We ran RS-DDH on a Rh substitutional on Se in beta-GaSe in P6₃/mmc, hexagonal (substituted fraction x = 1/16) and found that its theoretical largest spacing between adjacent energy levels near the Fermi level is 1.140 eV and its theoretical energy of the lowest unoccupied state relative to the highest occupied state is 0.000 eV. When undoped GaSe (hexagonal, P63/mmc) is measured, the band gap is 2.09 eV.